First-principles data

Formula  Symmetry  Theory  Total magnetic moment per atom [μB/atom]
LuCuZnAl  F-43m  r2SCAN meta-GGA  0.0
CsLiMoO4  F-43m  r2SCAN+rVV10  0.0
YGaGeO5  P21  r2SCAN meta-GGA  0.0
La4As3  I-43d  r2SCAN+rVV10  0.0
Cs2O2  Cmce  r2SCAN meta-GGA  0.0
YTl3O  P4/nmm  r2SCAN+rVV10  0.0
NbS2ICl  P-1  vdW-DF-cx  0.0
NbReO6  R3  r2SCAN meta-GGA  0.0